Within r²SCAN+rVV10, a hexagonal wurtzite Zn$_{0.67}$Mg$_{0.33}$O(0001) slab between the Si-terminated (111) surfaces of two NiSi$_{2}$ electrodes shorted together (8 cation planes thick, ordered alloy with zigzag chains of the rarer cation, fluorite-type NiSi2 strained to fit the film, abrupt single-domain model, at the interface that the polarization points away from) (remark: not checked against measurements) is found to have an areal density of contacts from the film's O to the electrode's Si of 8.6 per nm², a shortest length of contacts from the film's O to the electrode's Si of 1.77 Å, a mean length of contacts from the film's O to the electrode's Si of 1.78 Å, an areal density of contacts from the film's Mg to the electrode's Si of 3.7 per nm², a shortest length of contacts from the film's Mg to the electrode's Si of 2.86 Å and a mean length of contacts from the film's Mg to the electrode's Si of 2.92 Å.